Computed values

## Mo(110)-(2×1)-O (0.5 ML, threefold hollow sites), reaction [C4H9S]* + MoCl5 → Cl* + [C4H9S]MoCl4 at a full inhibitor layer of butanethiol (bound by BuSH → C4H9S* + ½ H2; 5.0 per nm²), surface cell area 1.82 nm², p = 10 Pa
transition-state theory on rev-vdW-DF2//r²SCAN+rVV10 results
remark: not checked against measurements; an unconfirmed saddle; each molecule is taken to wait as the bound ion; with estimated vibrations
log10 of the back-reaction rate constant in s⁻¹ at 400 °C: 0.0
log10 of the probability of reaction per gas-surface collision at 400 °C: -8.5

## a-InGaZnO4 with a surface OH coverage of 6.9 per nm², reaction Ru(PhEt)(Et-chd) → Ru(PhEt)* + Et-chd (Ru(PhEt)(Et-chd) = (1-ethyl-1,4-cyclohexadiene)(ethylbenzene)ruthenium), surface cell area 1.16 nm², p = 10 Pa
transition-state theory on optB88-vdW//r²SCAN+rVV10 results
remark: r2SCAN+rVV10 missed its lab check on sticking probabilities; a lower path may exist; one patch of a glass that a learned potential made; the saddle may be that of another motion; the slab has a lower form; with estimated vibrations
log10 of the back-reaction rate constant in s⁻¹ at 250 °C: 3.1
log10 of the probability of reaction per gas-surface collision at 250 °C: -7.5

## a-MoO3 with 4.1 OH/nm² (Mo native oxide model), reaction O-H* + HfCl4 → O-HfCl3* + HCl at a full inhibitor layer of pyridine (bound by pyridine → C5H4N* + H*; 2.0 per nm²), surface cell area 1.46 nm², p = 10 Pa
transition-state theory on r²SCAN+rVV10 results
remark: not checked against measurements; a structure isn't fully relaxed; from a constrained structure, not a true saddle; its electronic state is in doubt; one patch of a glass that a learned potential made; with estimated vibrations
log10 of the back-reaction rate constant in s⁻¹ at 250 °C: 10.7

## hydroxylated wz-ZnO(0001) slab with a bridging OH surface density of 5.6 nm⁻², reaction O-H* + Hf(NEtMe)4 → O-Hf(NEtMe)3* + HNEtMe (Hf(NEtMe)4 = tetrakis(ethylmethylamido)hafnium), surface cell area 1.08 nm², p = 10 Pa
transition-state theory on HSE06-D3(BJ)//r²SCAN+rVV10 results
remark: r2SCAN+rVV10 missed its lab check on sticking probabilities; crowded by its periodic images; other bonds change too; the polar slab has an unscreened field; with estimated vibrations
log10 of the back-reaction rate constant in s⁻¹ at 250 °C: 5.7
log10 of the probability of reaction per gas-surface collision at 250 °C: 0.0

## clean (110) facet of W, reaction C6H5* + H2O → C6H6 + OH* at a full inhibitor layer of C6H6 (bound by C6H6 → C6H5* + ½ H2; 2.7 per nm²), surface cell area 1.48 nm², p = 10 Pa
transition-state theory on optB88-vdW//r²SCAN+rVV10 results
remark: r2SCAN+rVV10 missed its lab check on layers' densities and losses
log10 of the back-reaction rate constant in s⁻¹ at 250 °C: 7.8
Arrhenius activation energy for product desorption into the gas phase at 250 °C: 0.85 eV
log10 of the desorption rate constant of the gaseous product in s⁻¹ at 250 °C: 9.5
log10 of the probability of reaction per gas-surface collision at 250 °C: -2.6

## wurtzite CoO(0001) with 5.7 bridging OH per nm² (a model of cobalt's native oxide), reaction C2H5O* + H2 → EtOH + H* at a full inhibitor layer of ethanol (bound by EtOH + OH* → C2H5O* + H2O; 5.7 per nm²), 1.40 nm² cell, gas at 10 Pa
transition-state theory on HSE06-D3(BJ)//r²SCAN+rVV10 results
remark: r2SCAN+rVV10 missed its lab check on layers' densities and losses; the reference surface relaxed to a lower form
log10 of the back-reaction rate constant in s⁻¹ at 250 °C: 11.0
Arrhenius activation energy for product desorption into the gas phase at 250 °C: 0.79 eV
log10 of the desorption rate constant of the gaseous product in s⁻¹ at 250 °C: 10.1
log10 of the probability of reaction per gas-surface collision at 250 °C: -9.3

## (0001) facet of hexagonal La2O3 bearing 10.0 hydroxyl (OH) groups per square nanometer, reaction O-H* + HfCl4 → O-HfCl3* + HCl, surface cell area 1.20 nm², p = 10 Pa
transition-state theory on optB88-vdW//r²SCAN+rVV10 results
remark: r2SCAN+rVV10 missed its lab check on sticking probabilities; a higher saddle may lie on the way; other bonds change too; the saddle may be that of another motion; the slab has a lower form; the surface has many forms, and lower ones may exist
log10 of the back-reaction rate constant in s⁻¹ at 250 °C: 11.2

## amorphous Al2O3 with 7.2 OH per nm², reaction O-H* + ZnEt2 → O-ZnEt* + C2H6 (ZnEt2 = diethylzinc) at a full inhibitor layer of aniline (bound by aniline + OH* → C6H6N* + H2O; 4.5 per nm²), less one molecule per cell,, 1.11 nm² cell, gas at 10 Pa
transition-state theory on r²SCAN+rVV10 results
remark: not checked against measurements; one patch of a glass that a learned potential made; the slab has a lower form; with estimated vibrations
log10 of the back-reaction rate constant in s⁻¹ at 250 °C: -3.4
log10 of the probability of reaction per gas-surface collision at 250 °C: -8.4